Computed values

Q: What does AM05 give for a substitutional Pb impurity at the Ge site in rutile GeO2 (space group #136) (substitution level 1/8) (remark: doubtful: it includes the strain energy of another functional's geometry)?
A: The substitutional energy is 3.55 eV.

Q: What does DFT-HSE06 give for Ti6Ga2C (space group #225)?
A: The net magnetization is 0.32 Bohr magnetons per atom.